Computed values

Within harmonic transition-state theory on optB88-vdW//rev-vdW-DF2, the reaction NH3* → NH2* + H* on Ru(0001) precovered with 11.8 O per nm² (1.02 nm² cell) (remark: the same calculation in rev-vdW-DF2 missed its lab check on clean surfaces' barriers; any barrier to entering the layer is left out) is found to have a log10 of the reaction probability per collision from the gas (300 °C, if the layer doesn't block it) of -4.6.
A Ga atom (bonded to 4 O; to 5 O without the defect; 2.31 Å from the defect) at an O vacancy holding one H (charge -1; as H on metal; the missing O was bonded to 3 Ga; nearest metals Ga at 1.4 Å, Zn at 2.0 Å, Ga at 2.3 Å, Zn at 3.0 Å and Ga at 3.2 Å) in a-InGaZnO (In:Ga:Zn = 1:2:1) was studied in LAK on r²SCAN geometries (remark: such values missed their lab check; a learned potential made the glass; metals trap two of the electrons, and in HSE06 such forms are almost never as stable as charge +1), where its quadrupole coupling C_Q of ⁷¹Ga equals -27.8 MHz.
the gas-phase dissociation TeMe(CF3) → Te(CF3) + CH3 was studied in B2GP-PLYP-D3(BJ)//ωB97X-D3(BJ) (remark: not checked against measurements), where its bond dissociation energy at 0 K equals 2.28 eV.
Within RPBE ΔSCF on r²SCAN+rVV10 geometries, a surface Al atom (bonded to 6 Ru and 3 Al, and to In of the adsorbate; level with the adsorbate-free surface's top heavy atom; one of 2 alike) beside reacted InMe3 (split into CH3In (on Al and Ru) and 2 × CH3 (on Al and Ru)) on pristine RuAl (110) facet (surface concentration Γ = 1.00 nm⁻²) (remark: its lab check passed, but had no case like this; its calibration, in a metal, may not carry over; other products may be lower) is found to have a core-level Al 2p3/2 binding energy (from the Fermi level, calibrated to one measured line) of 71.97 eV.
Within DFT (r2SCAN), an O atom (bonded to 3 Zn at 1.87 to 1.92 Å) in low-density amorphous InGaZnO4 (5.24 g/cm³) (no defects, quench #8) (remark: such values missed their lab check; a learned potential made the glass) is found to have a quadrupole coupling C_Q of ¹⁷O of 3.07 MHz and a field-gradient asymmetry η of 0.20.
an O vacancy near the a-Al2O3/c-In2O3(001) (bixbyite) interface (1.9 Å into the amorphous Al2O3 from interface 2, total charge +1, reaction: H in the O vacancy → the vacancy + H on a nearby anion) was studied in DFT (r2SCAN) (remark: one path at one site in one model; only H's modes are counted; not checked against measurements), where its zero-point correction to the forward barrier (with hydrogen) equals -0.092 eV, its zero-point correction to the forward barrier (with deuterium) equals -0.065 eV, its zero-point correction to the reverse barrier (with hydrogen) equals -0.173 eV, its zero-point correction to the reverse barrier (with deuterium) equals -0.122 eV, its zero-point correction to the reaction energy (with hydrogen) equals 0.081 eV and its zero-point correction to the reaction energy (with deuterium) equals 0.057 eV.
ZrCl4 adsorbate on a bare silicon (100) substrate, p(2×2) buckled-dimer surface (coverage 0.85 per nm², reacted: split into ZrCl2 (on Si) and 2 × Cl (on Si), 2 Zr-Cl bonds opened) was studied in ωB97M-V//r²SCAN+rVV10 (remark: the same calculation in r2SCAN+rVV10 missed its lab check; other products may be lower), where its reactive adsorption energy from the gas (negative if exothermic) equals -2.67 eV.
the gas-phase reaction between MoO2Cl2 and BH3 yielding the addition product MoH(O)(BH2O)Cl2 was studied in transition-state theory with Eckart tunneling on PBE0-D3(BJ)//ωB97X-D3(BJ) (remark: not checked against measurements; in ωB97M-V at 300 °C it's limited by collisions, so only an upper bound; overstated, as the saddle lies below the reactants; may be far slower at low pressure), where its log10 of the rate constant in cm³ molecule⁻¹ s⁻¹ (100 °C, high-pressure limit) equals -9.2, its log10 of the rate constant in cm³ molecule⁻¹ s⁻¹ (200 °C, high-pressure limit) equals -9.2, its log10 of the rate constant in cm³ molecule⁻¹ s⁻¹ (300 °C, high-pressure limit) equals -9.1 and its log10 of the rate constant in cm³ molecule⁻¹ s⁻¹ (400 °C, high-pressure limit) equals -9.2.
the aqueous cleavage of the B-O bond of B(OH)2-OSi(OH)3 (a cluster model of borosilicate glass) by HF2⁻ with NH4⁺ (extra explicit H2O: 3, etchant: 1 mol/L, preassociated, mechanism: associative) was studied in r²SCAN-D4/SMD//B3LYP-D4 (remark: this method missed its lab check), where its Gibbs energy of the product complex relative to the separated reactants (25 °C) equals -16.0 kJ/mol.
gaseous WPhF5⁺ (doublet, rearranged, cation of: pentafluoro(phenyl)tungsten) was studied in ωB97X-D3(BJ), where its shortest W-C distance equals 3.132 Å and its shortest W-F distance equals 1.801 Å.
the gas-phase abstraction VOCl3 + H → VOCl2 + HCl was studied in transition-state theory with Eckart tunneling on ωB97M-V//ωB97X-D3(BJ) (remark: not checked against measurements; a lower saddle may exist), where its log10 of the reaction probability per collision (100 °C, high-pressure limit) equals -4.0, its log10 of the reaction probability per collision (200 °C, high-pressure limit) equals -3.5, its log10 of the reaction probability per collision (300 °C, high-pressure limit) equals -3.1 and its log10 of the reaction probability per collision (400 °C, high-pressure limit) equals -2.8.
the reaction Ir(acac)(CO)2* → Ir(acac)(CO)* + CO* on Ir(111) precovered with 1.2 acac per nm² (1.61 nm² cell, acac: acetylacetonate) was studied in RPBE//rev-vdW-DF2, where its activation barrier from the adsorbed reactant equals 0.36 eV, its energy of the transition state relative to the gas-phase reactant equals 0.02 eV and its energy of the transition state less that on the clean surface, both relative to the gas equals 0.20 eV.
Within ωB97M-V//ωB97X-D3(BJ), Ni(CO)(PF3) → Ni(CO) + PF3 (gas phase) (remark: not checked against measurements) is found to have a bond dissociation energy at 0 K of 1.53 eV.
Within PBEsol ΔSCF on r²SCAN+rVV10 geometries, an F atom (bonded to 3 Cu of the surface) of adsorbed atomic F on pristine copper (111) substrate (surface concentration Γ = 1.14 nm⁻²) (remark: its lab check passed, but had no case like this) is found to have a core-level F 1s binding energy (from the Fermi level, calibrated to one measured line) of 683.15 eV.
the Σ7 (321) twin boundary in B20 CoSi was studied in DFT (r2SCAN) (remark: not checked against measurements; r2SCAN probably overstates its magnetism), where its work of separation equals 3.19 J/m².
A F-on-As substitution (F_As) in zinc-blende AlAs (space group F-43m, #216) (neutral charge state, relaxed off-site F, interstitial-vacancy-like configuration) was studied in PBEsol (partly with r²SCAN force constants) + T-matrix and Boltzmann transport (remark: the same calculation in r2SCAN missed its lab check), where its threshold defect concentration (lowering the lattice thermal conductivity at 300 K by 10%) equals 3e+18 cm⁻³ and its threshold defect concentration (lowering the lattice thermal conductivity at 300 K by 50%) equals 3.9e+19 cm⁻³.
Within r²SCAN-D4//PBE0-D3(BJ), the gas-phase reaction Se(OiPr)2 + H2O → Se(OH)(OiPr) + iPrOH (remark: not checked against measurements; the barrier from the reactants' complex may be much higher) is found to have an activation enthalpy at 298 K (one step, from separated reactants) of 99.1 kJ/mol.
A Mn-on-Ga substitution (Mn_Ga) in zinc-blende GaAs (space group F-43m, #216) (defect charge -1, spin moment 5 μ_B, concentration 1·10²⁰ cm⁻³, neglecting scattering by free electrons and holes) was studied in r²SCAN + T-matrix and Boltzmann transport (remark: this method missed its lab check on dopants that give free carriers; leaves out scattering by the defect's spin or reorientation), where its lattice thermal conductivity at 300 K (with only the defect's mass change) equals 41.6 W/(m K).
Within r²SCAN + dilute-defect thermodynamics, Al3Sc (space group Pm-3m, #221) (0.2 at% Al above stoichiometry) (remark: this method missed its lab check on diffusion in compounds; no saddle was resolved above the path's highest minimum; the saddle point is unconfirmed) is found to have an effective activation energy at 300 °C of diffusion by the Al interstitial, formation plus migration of 2.74 eV.
Within PBEsol on r²SCAN+rVV10 geometries, a freestanding (111)-oriented cubic fluorite CeO2 (Fm-3m) film 5 cation layers thick (7 H2O(ads) per side per cell, cell area 51 Å²) (remark: the same calculation in r2SCAN+rVV10 missed its lab check) is found to have a surface energy (mean of both faces, relative to the crystal and free H2O at 0 K) of -0.82 J/m² and an energy change from the bare film (per H2O taken up, negative if favorable) of -0.747 eV.
O on N's site next to a vacancy of N in Si2N2O (space group Cmc21) (charge +1, spin 1/2, about C1 symmetry, nucleus: O with 2 Si at 1.61 to 1.64 Å, 1.61 Å from the atom with the most spin) was studied in hybrid DFT (HSE06) (remark: this charge is never the stable one), where its net p spin on the atom (in its PAW sphere) equals 0.052 electrons.
Within harmonic transition-state theory on rev-vdW-DF2, the reaction MoO2Br2* + SiI3* → MoO2Br* + SiBrI3* on Si-terminated tetragonal MoSi2(112) (remark: this method missed its lab check on barriers; further bonds break past the saddle) is found to have a log10 of the forward rate constant in s⁻¹ (200 °C, per site at unit coverages) of 7.5, a log10 of the forward rate constant in s⁻¹ (300 °C, per site at unit coverages) of 8.4 and a log10 of the forward rate constant in s⁻¹ (400 °C, per site at unit coverages) of 9.0.
the reaction Mo(acac)2* + O* → Mo(acac)* + CH3C(O)2CHC(CH3)O* on Mo(321) (acac: acetylacetonate) was studied in rev-vdW-DF2 (remark: this method puts whole depositions too far uphill), where its reaction energy (each species adsorbed separately) equals 0.55 eV.
A surface Hf atom (bonded to 6 O, and to O of the adsorbate; 1.5 Å below the adsorbate-free surface's top heavy atom) beside the adsorbed product of the step O-H* + Hf(MeCp)2Me(OMe) → O-Hf(MeCp)2(OMe)* + CH4 on hydroxylated monoclinic HfO2(-111) surface (2.3 terminal OH/nm², 2.3 bridging OH/nm²) (surface concentration Γ = 0.76 nm⁻²) was studied in HSE06 ΔSCF on r²SCAN+rVV10 geometries (remark: its lab check passed, but had no case like this; the product may have lower forms; less sure for a transition metal in a compound), where its core-level Hf 4f7/2 binding-energy shift (relative to the substrate's own line) equals 0.20 eV.
Within ωB97M-V//PBE0-D3(BJ), the gas-phase reaction MoO2Cl2(PH3) → MoO2Cl2 + PH3 (remark: this method missed its lab check) is found to have a bond dissociation enthalpy at 298 K of 16.5 kJ/mol, a Gibbs energy of reaction at 298 K and 1 bar of -26 kJ/mol, a Gibbs energy of reaction at 500 K and 1 bar of -56 kJ/mol and a Gibbs energy of reaction at 700 K and 1 bar of -85 kJ/mol.
Within ωB97M-V//r²SCAN+rVV10 with a CCSD(T) cluster correction, the etch step (*O)2Si(OH)2 + HF(g) → (*O)SiF(OH)2 + *OH (HF breaking the Si-O back bond, with a neighbouring group of the surface as the proton's relay) on hydroxylated α-quartz SiO2(0001) surface with a geminal silanol density of 9.7 OH/nm² (A = 1.44 nm² per surface cell) (remark: r2SCAN+rVV10 missed its lab check on barriers; a higher saddle may lie on the way) is found to have an activation barrier (from the adsorbed state) of 1.92 eV, a transition-state energy (relative to the separated reactants) of 1.47 eV and a reverse barrier of 0.93 eV.
O vacancy with added N near the amorphous HfO2/amorphous InGaZn4O7 interface (d_int = 0.9 Å (in a-InGaZn4O7, from interface #2)) was studied in TASK (remark: one site in one model; includes a wider rearrangement of the stack; the same calculation in HSE06 missed its lab check), where its transition level above valence band of amorphous InGaZn4O7 (+4/-1) equals 1.18 eV.
a Si vacancy with added 2 H near the interface of SiO2 on the polar faces of 4H-SiC (d = 3.2 Å into 4H-SiC, interface 1: SiO2/Si-face 4H-SiC(0001)) was studied in hybrid DFT (HSE06) (remark: one site in one model; the defect moves or rebonds away from this site; not checked against measurements), where its binding energy (positive if bound) relative to 2 free H atoms (Fermi level at mid-gap of 4H-SiC) equals 7.80 eV.
the gas-phase reaction e + SiH2(PH3) → PH3⁺ + SiH2 + 2e was studied in ωB97M-V//ωB97X-D3(BJ) (remark: not checked against measurements), where its thermochemical threshold energy at 0 K equals 10.77 eV.
An O atom (bonded to 3 In and 1 Zn; 3.17 Å from the defect) at an O vacancy holding one H (charge +1; as H on metal; the missing O was bonded to 1 In and 2 Ga; nearest metals Ga at 1.9 Å, Ga at 1.9 Å, In at 2.7 Å, Zn at 3.4 Å and In at 3.5 Å) in a-InGaZnO (In:Ga:Zn = 1:3:2) was studied in DFT (r2SCAN) (remark: such values missed their lab check; a learned potential made the glass), where its quadrupole coupling C_Q of ¹⁷O equals -2.91 MHz and its field-gradient asymmetry η equals 0.52.
Within DFT (PBEsol), lanthanum-doped Hf0.5Zr0.5O2 in the polar Pca2_1 phase, La on 12.5% of cation sites with compensating V_O on 3.12% of O sites ((111) film, ε_xx = ε_yy = 0%, single SQS cell (Hf14Zr14La4O62)) (remark: not checked against measurements) is found to have a mean static permittivity (at fixed strain) of 28.4, a static permittivity normal to the film (at fixed strain) of 27.5, a mean optical permittivity of 5.22, a static permittivity along the long axis a (at fixed strain) of 24.4, a static permittivity along b (at fixed strain) of 28.2 and a static permittivity along the polar axis c (at fixed strain) of 32.6.
Within r²SCAN+rVV10, a ferroelectric Pca2_1 ZrO2(001) film sandwiched between Mo-terminated MoN(0001) electrodes under short-circuit conditions (8 cation planes thick, NiAs-type MoN strained to fit the film, abrupt single-domain model, polarization counted from cubic fluorite, at the interface that the polarization points away from) (remark: not checked against measurements; the electrode is strained by up to 7.6%) is found to have a distance from the film's outermost cations to the electrode's first plane of 2.91 Å, a buckling of the electrode's first plane of 0.04 Å, a Bader charge of the nearer half of the electrode of 3.37 e/nm², a mean Bader charge of the film's outermost O of -1.26 e and a greatest height of the film's O beyond its outermost cations of 1.37 Å.